Calculated properties

Crystal, Symmetry, Case, Method, Remark, Result
[Ba(H2O)9]²⁺ complex in water, -, "capped square antiprismatic, singlet", B3LYP-D4/C-PCM with no outer waters, -, distance from Ba to the nearest coordinated water oxygen 2.832 angstrom; longest Ba–OH2 bond length 2.921 angstrom
the aqueous reaction HF + Si(OH)3(OSi(OH)2(OSi(OH)3)) → Si(OH)4 + Si(OH)3(OSiF(OH)2), -, "undissociated molecules at 1 mol/L in pure water, no explicit solvent", ωB97M-V/SMD//B3LYP-D4, checked against only a few measurements; the continuum hydrates HF too weakly, ΔG of reaction (25 °C) -29.6 kJ mol⁻¹; electronic energy of reaction -5.0 kJ mol⁻¹
molybdenum, "Im-3m, cubic", "suspended (100)-oriented film, 3.94 nm in thickness,, thickness 25 ML, temperature 300 K, current direction [001], resolved by atomic-sphere weights", r2SCAN, -, "G_layer/G_total (ballistic, layer 13 from the top) 3.5 %"
[Ru(C5H7O2)(OH)(H2O)3]⁺(aq), -, "octahedral, doublet, ligand bound by 2 carbonyl O; ligand, in any protonation state: acetylacetonate", ωB97M-V/SMD//B3LYP-D4 with no outer waters, -, HOMO energy -8.868 eV; lowest virtual orbital energy εL (possibly a diffuse state) -0.598 eV; ΔE_solv (continuum model) -301.3 kJ mol⁻¹; dipole moment in the center-of-mass frame 3.93 D